Calculated properties

HfNa<sub>2</sub>Se<sub>2</sub>S in C2/m, No. 12
functional: DFT (r2SCAN)
electron m* (∥ b): 0.51 m0
electron effective mass along a direction 7° from [101]: 0.57 m0
electron effective mass along a direction 5° from [10−1]: 1.6 m0

magnesium gallium selenide in R-3m, No. 166
functional: r2SCAN+rVV10
m<sub>e</sub>* in the ab plane: 0.13 m0
m<sub>e</sub>* along c: 0.21 m0

SiO2 in I4/mcm
functional: DFT (r2SCAN)
m<sub>e</sub>* in the ab plane: 0.64 m0
m<sub>e</sub>* along c: 0.61 m0
experimental value: SiO2 (amorphous): electron mass 0.5 m_e (film, tunnelling effective mass, thermally grown thin oxide, Fowler-Nordheim tunnelling)

Ag<sub>3</sub>ScAs<sub>2</sub>O<sub>8</sub> in C2/m, No. 12
functional: DFT (r2SCAN)
effective mass m<sub>n</sub>* for electrons 11° away from the c axis: 0.35 m0
electron mass in a direction 11° away from the perpendicular to the b–c plane: 0.38 m0
electron m* (∥ b): 0.49 m0